DFT results

At the ωB97M-V//r2SCAN+rVV10 level, the ligand transfer F* + B(OCH3)3 → OCH3* + BF(OCH3)2, which hands OCH3 to a top La atom (originally bonded to 9 F) on LaF3 surface with (0001) orientation (simulation cell with a 1.33 nm² cross-section parallel to the surface) (remark: r2SCAN+rVV10 missed its lab check on barriers; a higher saddle may lie on the way; a lower path may exist; other bonds change too; the saddle covers only a later part of the step) shows an overall energy barrier, desorption included (largest energy rise from any state to any later state) of 1.70 eV.
According to r2SCAN ΔSCF, Sn replacing In next to an In-site vacancy in zinc-blende InP (F-43m) (charge -2, atom: P with 3 In at 2.52 to 2.53 Å, 2.2 Å from the defect) (remark: such values missed their lab check, which had only other elements; one k-point can split like atoms by about 0.3 eV) has a P 2p BE shift vs. pristine crystal of -1.05 eV, an initial-state term of ΔEB(P 2p) (defective minus perfect crystal) of -1.01 eV and a screening contribution to the P 2p binding-energy shift with respect to the pristine crystal of -0.04 eV.